Calculations on BaYPt2 [P4/mmm] with DFT (r2SCAN) yield a ħω_p of 4.68 eV, a root mean square (RMS) electron velocity on the Fermi surface of 6.80 ×10⁵ m/s, a ρ0λ product of 16.6 ×10⁻¹⁶ Ω m², a lowest Drude plasma frequency of 3.78 eV, a max. plasma freq. of 5.07 eV and a ρ × λ (best axis) of 14.2 ×10⁻¹⁶ Ω m².

With r2SCAN+U, we obtain for CrMnO4 [Cmcm, no. 63] a fully spin-polarised energy range at the top of the valence band of 1.92 eV and a spin splitting between the conduction band edges of 0.57 eV.

Calculations on Cs2Co3S4 [Ibam] with DFT (r2SCAN) yield a me*[100] of 1.0 m0 and an effective electron mass in the b direction of 5.1 m0.

Calculations on BaLaPd4Sn2 [P-6m2] with DFT (r2SCAN) yield a g(EF) of 0.62 per eV per atom.